{"formula": "CsLiOsO4", "sg": "I-4", "xc": "PBEsol", "bulk modulus B0 [GPa]": 17}
{"formula": "SnPt2S4Se2", "sg": "P3m1, #156", "xc": "RPA@r²SCAN", "E_f [eV per atom]": -0.5}
{"formula": "Sr8Sn3GeP8", "sg": "P1", "case": "on the lattice of Ba8Sn3GeP8", "xc": "HSE06", "theoretical band gap Eg [eV]": 1.0}
{"formula": "Ir3Rh3Pt2Al8", "sg": "C2/m, #12", "xc": "PET-MAD-S 1.6 (machine-learned potential)", "remark": "doubtful: it relaxed to a cell whose proportions differ from the given one's by over 8%", "volume per atom [Å^3/atom]": 14}